crystal & theory & remark & energy of dissociation at 0 K [eV] \\
\hline
the gas-phase dissociation PMe2(NCO)⁺ → PMe2 + NCO⁺ & ωB97M-V//ωB97X-D3(BJ) & not checked against measurements & 7.37 \\